- L21 InPd2Sc, using the TiPd2In cell parameters: BEEF-vdW (remark: without LO-TO splitting) top optical phonon 221 cm⁻¹
- monoclinic GaIn3Co2Fe (C2/m): DFT (PBEsol) (remark: doubtful) net moment 0.03 μB per atom
- orthorhombic Cd5MgTe6 (C222), under +4.5% shear between [010] and [001]: HSE06 hybrid DFT lowest optical phonon at the zone centre (negative if imaginary) 37.68 cm⁻¹
- MoAgNi2 (I-4m2), on the lattice of MoRuNi2: r2SCAN meta-GGA density of states within about 0.2 eV of the Fermi level 0.980 states/eV per atom, mean Fermi velocity 2.397 10⁵ m/s, largest spin moment on one atom 0.000 μB, Drude plasma energy (mean over directions) 3.764 eV, Drude plasma energy (in the basal plane) 4.330 eV, Drude plasma energy (along c) 2.238 eV